Q: What does r²SCAN+rVV10 give for the reaction SiH2(NEt2)2 → SiH2(NEt2)* + NEt2* (dissociative adsorption) on adsorbate-free α-quartz SiO2(0001) slab capped by siloxane linkages (1.44 nm² supercell) (remark: the saddle may be that of another motion)?
A: The TS bond length of the new Si-O bond is 1.68 Å, the TS bond length of the new N-Si bond is 1.73 Å, the TS bond length of the scissile Si-N bond is 3.81 Å and the TS bond length of the scissile O-Si bond is 2.76 Å.